Simulation summary

Formula; System; Theory; Remark; Average adatom–adatom binding energy per atom of the cluster, isolated-adatom reference (positive = attractive) [eV]; ΔE for detaching one adatom to infinite separation on the surface [eV]; Formation energy per atom with respect to bulk metal [eV]; Cluster binding energy per atom with respect to atoms in vacuum (> 0 if bound) [eV]
Ni_5 cluster on the clean RuO2(110) surface; lowest-energy geometry found, no chemical reaction with the support; r²SCAN+rVV10; "this method missed its lab check; the slab's magnetism may be an artefact"; 0.64; 0.85; 0.84; 4.01